Simulation summary

Within r2SCAN, the nickel indium selenide NiInSe₂ (space group Cc, #9) is found to have a nearest neighbours (Ni–Se) of 2.36 Å and a nearest neighbours (In–Se) of 2.64 Å.

Fe2CoNi3 (space group Cmmm) was studied in r2SCAN, where its nearest neighbours (Fe–Co) equals 2.45 Å, its nearest neighbours (Fe–Ni) equals 2.47 Å and its nearest neighbours (Ni–Ni) equals 2.48 Å.

the strontium copper selenide SrCu₃Se₃ (space group P6₃/m, #176) was studied in r2SCAN, where its nearest neighbours (Cu–Se) equals 2.42 Å and its nearest neighbours (Sr–Se) equals 3.17 Å.

Pd₅Cu₄Ag intermetallic (space group P4/mmm, #123) was studied in r2SCAN, where its nearest neighbours (Pd–Cu) equals 2.57 Å and its nearest neighbours (Pd–Ag) equals 2.80 Å.

CoIr₃ intermetallic (space group P4/mmm, #123) was studied in r2SCAN, where its nearest neighbours (Co–Ir) equals 2.60 Å and its nearest neighbours (Ir–Ir) equals 2.70 Å.

Within r2SCAN, HfTiGa₂ intermetallic (space group I4₁md, #109) is found to have a nearest neighbours (Ga–Ga) of 2.49 Å, a nearest neighbours (Hf–Ga) of 2.69 Å and a nearest neighbours (Ti–Ga) of 2.73 Å.

Within r2SCAN, ScHfTa2C4 (space group P2/m) is found to have a nearest neighbours (Ta–C) of 2.23 Å, a nearest neighbours (Hf–C) of 2.30 Å and a nearest neighbours (Sc–C) of 2.31 Å.

Within r2SCAN, Ti3Cu4Si4 (space group Immm) is found to have a nearest neighbours (Cu–Si) of 2.28 Å and a nearest neighbours (Ti–Si) of 2.69 Å.

Within r2SCAN, the yttrium scandium tin nitride YSc₂SnN (space group P4/mmm, #123) is found to have a nearest neighbours (Sc–N) of 2.24 Å, a nearest neighbours (Y–N) of 2.38 Å and a nearest neighbours (Y–Sn) of 3.17 Å.

Within r2SCAN, SrCrRhP2 (space group I-4m2) is found to have a nearest neighbours (Cr–P) of 2.35 Å, a nearest neighbours (Rh–P) of 2.35 Å and a nearest neighbours (Sr–P) of 3.27 Å.

the lithium indium technetium oxide Li₄InTcO₆ (space group C2, #5) was studied in r2SCAN, where its nearest neighbours (Tc–O) equals 1.95 Å, its nearest neighbours (Li–O) equals 2.05 Å and its nearest neighbours (In–O) equals 2.15 Å.

Ti3NbAu2C2 (space group P3m1) was studied in r2SCAN, where its nearest neighbours (Ti–C) equals 2.11 Å, its nearest neighbours (Nb–C) equals 2.18 Å and its nearest neighbours (Ti–Au) equals 2.84 Å.

the zirconium cobalt rhodium silicide ZrCoRhSi₂ (space group I4̄m2, #119) was studied in r2SCAN, where its nearest neighbours (Co–Si) equals 2.31 Å, its nearest neighbours (Rh–Si) equals 2.31 Å and its nearest neighbours (Zr–Si) equals 2.94 Å.

Within r2SCAN, the sodium silver rhodium fluoride NaAgRhF₆ (space group P4₂nm, #102) is found to have a nearest neighbours (Rh–F) of 1.93 Å, a nearest neighbours (Na–F) of 2.24 Å and a nearest neighbours (Ag–F) of 2.25 Å.

SrAgGa intermetallic (space group Pnma, #62) was studied in r2SCAN, where its nearest neighbours (Ag–Ga) equals 2.76 Å and its nearest neighbours (Sr–Ag) equals 3.25 Å.

Within r2SCAN, MoIrZn₂ intermetallic (space group P4mm, #99) is found to have a nearest neighbours (Zn–Zn) of 2.62 Å, a nearest neighbours (Ir–Zn) of 2.65 Å and a nearest neighbours (Mo–Ir) of 2.66 Å.

K3Sc(IO3)6 (space group P-1) was studied in r2SCAN, where its nearest neighbours (I–O) equals 1.79 Å, its nearest neighbours (Sc–O) equals 2.07 Å and its nearest neighbours (K–O) equals 2.69 Å.

Ti₃Rh₂Pd₃ intermetallic (space group P6̄2m, #189) was studied in r2SCAN, where its nearest neighbours (Ti–Rh) equals 2.57 Å and its nearest neighbours (Rh–Pd) equals 2.75 Å.

Within r2SCAN, the lithium iridium hydride Li₃IrH₄ (space group Cmcm, #63) is found to have a nearest neighbours (Ir–H) of 1.67 Å and a nearest neighbours (Li–H) of 1.92 Å.

the calcium beryllium nitride Ca₂BeN₂ (space group I4/mmm, #139) was studied in r2SCAN, where its nearest neighbours (Be–N) equals 1.53 Å and its nearest neighbours (Ca–N) equals 2.43 Å.

Within r2SCAN+rVV10, the barium lanthanum selenide BaLa₅Se₆ (space group C2/m, #12) is found to have a nearest neighbours (La–Se) of 3.01 Å and a nearest neighbours (Ba–Se) of 3.15 Å.

the chromium technetium oxide CrTc₂O₈ (space group C2/m, #12) was studied in r2SCAN+rVV10, where its nearest neighbours (Tc–O) equals 1.69 Å and its nearest neighbours (Cr–O) equals 1.93 Å.

1T-VS2 (space group P-3m1) was studied in r2SCAN+rVV10, where its nearest neighbours (V–S) equals 2.36 Å.

Ag₃SF (space group P2₁/c, #14) was studied in r2SCAN, where its nearest neighbours (Ag–F) equals 2.21 Å and its nearest neighbours (Ag–S) equals 2.46 Å.